CaCu2O4 [I41/a] | LDA (remark: doubtful: it includes the strain energy of another functional's geometry) | E_f -1.65 eV atom⁻¹
Ag2AlBaMg [Imm2] | r2SCAN (remark: doubtful: it relaxed to a cell whose proportions differ from the given one's by over 8%) | E_f -0.17 eV atom⁻¹
AlO4W [Cmmm] | HSE06 (remark: doubtful: it includes the strain energy of another functional's geometry) | E_f -2.48 eV atom⁻¹
Al2Hf2Ni3Zn [P-4m2] | r²SCAN+rVV10 | E_f -0.54 eV atom⁻¹